Simulation summary

## hydrogen interstitial (H_i) in a-InGaZnO<sub>4</sub> quenched at a rate of 270 K/ps, -1 charge state, H–Zn and H–In bond lengths 1.65 and 1.88 Å, shortest H···O distance 2.69 Å
r²SCAN results
remark: a learned potential made the glass; this method's wavenumbers just missed their lab check
highest harmonic vibrational frequency of H: 1740 cm^-1
Bader charge of H: -0.46 e